DFT results

crystal; symmetry; case; theory; remark; result
LiCu3; Pm-3m; -; SevenNet-0 (machine-learned potential); without LO-TO splitting; top optical phonon 438 cm-1
Bi2Si2O7; C2/m; external pressure of 3 GPa; r²SCAN+D3(BJ)-ATM; -; static permittivity 16.1
NbSi4GeC4; Cm; -; DFT-HSE06; -; volume 12.5 Å³/atom
Pt3Al; P-6m2; on the lattice of Au3Al; WC; doubtful; mean Fermi velocity 5.472 10⁵ m/s
sodium lithium bismuth iodide NaLi2BiI6; R3; +1.5% biaxial strain parallel to (0001); DFT-r2SCAN; -; "lowest optical phonon at the zone centre (negative if imaginary) 35.59 cm⁻¹; mean electronic relative permittivity 4.504; long-wavelength refractive index (mean over directions) 2.122; birefringence (extraordinary less ordinary index) -0.023"
AgBC4N4; P-43m; ε_[111] = +0.75%, uniaxial; DFT-r2SCAN; -; static permittivity 3.1
AuLiCuPSe4; I-4; -; optB88-vdW; doubtful: the cell and its end members may not have kept one structure; energy of mixing from AuCu2PSe4 and AuLi2PSe4 in the I-42m structure 0.540 meV/atom
Ir-Ga-Al compound Ir5GaAl4; P4/mmm; -; PET-MAD-S 1.6 (machine-learned potential); -; lowest optical phonon at the zone centre (negative if imaginary) 57.36 cm⁻¹